compound; system; theory; remark; electron-impact ionization rate coefficient (Maxwellian electrons, kT = 2 eV) [m³/s]; electron-impact ionization rate coefficient (Maxwellian electrons, kT = 3 eV) [m³/s]; electron-impact ionization rate coefficient (Maxwellian electrons, kT = 5 eV) [m³/s]; electron-impact ionization rate coefficient (Maxwellian electrons, kT = 10 eV) [m³/s]
gaseous Mo(C6H6)(CO); name: (benzene)(carbonyl)molybdenum; binary-encounter-Bethe (BEB) theory on Hartree-Fock orbitals with an ωB97M-V threshold; "not checked against measurements; Hartree-Fock's electronic state may differ from DFT's"; 2.4e-15; 1.1e-14; 4.7e-14; 1.9e-13